{"compound": "Cs2TiBrICl4", "space_group": "I4mm", "system": "(100) surface, 7.4 Å film", "method": "PBE", "ionization energy [eV]": 6.3}
{"compound": "AgCuIn2S4", "space_group": "I-4", "method": "MACE-MPA-0 (machine-learned potential)", "volume [Å³/atom]": 24}
{"compound": "HfTiGe2Si2", "space_group": "F222", "system": "(110) surface, 6.5 Å film", "method": "PBE", "mean distance to the nearest neighbour [Å]": 2.527, "distance between the film's outermost nuclei [Å]": 6.185, "shortest distance between two atoms [Å]": 2.443}
{"compound": "CdHgS3Zn", "space_group": "P3m1", "system": "neutral missing Hg atom (site 2 of 2), 36-atom cell", "method": "PBE", "mean outward shift of the defect site's first shell of neighbours [Å]": -0.174, "largest shift of a host atom [Å]": 0.192}